Simulation summary

Q: What does PBEsol+SOC give for BaMg5Ga2 [Immm]?
A: The density of states within about 0.2 eV of the Fermi level is 0.414 states/eV per atom.

Task: estimate the MACE-MPA-0 (machine-learned potential) result for Ni4Ag5 [I4/mmm].
Answer: bulk modulus 112 GPa

Q: What does r2SCAN give for silver gallium sulfide (AgGaS2) [P3m1] (lattice fixed to that of AgAlS2)?
A: The elastic constant C33 is 202.7 GPa, the elastic constant C44 is 13.82 GPa, the Poisson's ratio (Hill average) is 0.369, the longitudinal speed of sound in a polycrystal is 4.830 km/s, the transverse speed of sound in a polycrystal is 2.197 km/s and the elastic Debye temperature is 279.6 K.
In experiments on unstrained AgGaS2 (I-42d), the Poisson's ratio is 0.37 and the Debye temperature is 255 K (T → 0 K).

Q: What does PET-OMat-S (machine-learned potential) give for In4NP2As [Pm] (-3% biaxial strain in (100), no Poisson relaxation)?
A: The energy relative to the unstrained cell is 22.29 meV/atom and the mean in-plane stress, positive in tension is -5.279 GPa.

Q: What does r2SCAN give for TiCo2NiSi5 [P3m1] (+1.6% [11-20] uniaxial strain)?
A: The reflectance at 589 nm is 41.73 %, the refractive index at 589 nm is 3.764, the extinction coefficient at 589 nm is 1.773, the refractive index at 193 nm is 1.891 and the extinction coefficient at 193 nm is 2.813.

Task: estimate the LDA result for ScMn5 [P6/mmm] (lattice fixed to that of ScCo5).
Answer: calculated band gap 0.00 eV

Task: estimate the SCAN result for Sr2SeTe [P4/nmm].
Answer: calculated smallest direct gap 2.318 eV

Q: What does LDA give for InGeP [P63mc] (ε_biax = -4.5% in the (11-20) plane)?
A: The calculated band gap is 0.00 eV.